DFT results

Crystal, Space group, Theory, Remark, Calculated least direct gap [eV]
tetragonal lutetium oxybromide, "P4/nmm, No. 129", DFT-r2SCAN, -, 4.92
monoclinic ordered Ac₂Te₂.₅S₀.₅, "P2₁/m, No. 11", DFT-HSE06, -, 0.87
cubic YCaCsF₆, "F4̄3m, No. 216", DFT-HSE06, -, 9.26
monoclinic RuO₅S, "C2/c, No. 15", DFT-HSE06, -, 2.23
NaH4BO4, Cc, DFT-HSE06, -, 6.91
rhombohedral BiTmO₃, "R3c, No. 161", DFT-HSE06, 4f levels left out, 4.48
elpasolite FeNaK₂F₆, -, DFT-HSE06, -, 5.36
monoclinic Cr₂Cu₂B₂O₁₁, "C2/m, No. 12", DFT-PBE, -, 0.45